Computed values

formula  case  functional  remark  result
thermal atomic layer deposition of TiSi2 from Ti[CH3CH(CH3)O]4 and then SiH4 on the silicon-terminated C54-TiSi2(111) surface  doses: 10 Pa for 2 s then 100 Pa for 10 s, with 5 s purges  a mean-field microkinetic model on rev-vdW-DF2 (worse than guessing on published processes)  this model missed its lab check; the model has no sink for the precursor's carbon, so any that stays limits growth; saturation is unsure, as dense layers rebuild the surface; no growth of TiSi2, with solid SiC favoured; that may be false, as this functional puts deposition too far uphill; not yet steady  net Si gain per ALD cycle at a substrate temperature of 100 °C 0.00 atoms/nm²; net Ti gain per ALD cycle at a substrate temperature of 100 °C 0.00 atoms/nm²
thermal ALD cycle WCl6 → purge → SiH4 → purge → H2 → purge for WSi2 on Si-terminated WSi2(112) of the tetragonal phase  doses: 10 Pa for 2 s then 100 Pa for 10 s then 100 Pa for 10 s, with 5 s purges  a mean-field microkinetic model on r2SCAN+rVV10//rev-vdW-DF2 (worse than guessing on published processes)  this model missed its lab check; some by-products' volatility is assumed; saturation is unsure, as dense layers rebuild the surface; no growth of WSi2, with solid WCl2 favoured; that may be false, as this functional puts deposition too far uphill  net Si gain per ALD cycle at a substrate temperature of 200 °C 0.00 atoms/nm²; net W gain per ALD cycle at a substrate temperature of 200 °C 0.00 atoms/nm²
thermal ALD recipe for TaSi2 that doses Ta((CH3)3CN)(N(CH3)2)3 and then Si3H8 onto the Si-terminated TaSi2(10-12) substrate  doses: 10 Pa for 2 s then 100 Pa for 10 s, with 5 s purges  a mean-field microkinetic model on optB88-vdW//rev-vdW-DF2 (worse than guessing on published processes)  this model missed its lab check; growth from the precursor alone may be false; the model has no sink for the precursor's carbon, so any that stays limits growth; saturation is unsure, as dense layers rebuild the surface; no growth of TaSi2, with solid Si3N4 favoured; that may be false, as this functional puts deposition too far uphill; the precursor alone deposits more if its residues can form a compound  net Si gain per ALD cycle at a substrate temperature of 300 °C 0.00 atoms/nm²; net Ta gain per ALD cycle at a substrate temperature of 300 °C 0.00 atoms/nm²; net Si gain per ALD cycle at a substrate temperature of 400 °C 0.0051 atoms/nm²; net Ta gain per ALD cycle at a substrate temperature of 400 °C 0.00 atoms/nm²